Simulation summary

1. hydroxylated α-cristobalite SiO2(101) (4.9 OH/nm², single silanols), etch step (*O)SiF3 + H2S(g) → *OH + SiF3(SH)(g) (H2S breaking the last Si-O back bond; once the site has reacted with 2 HF), cell area 1.63 nm²: r²SCAN+rVV10 equilibrium length of the product's new O-H bond 0.98 Å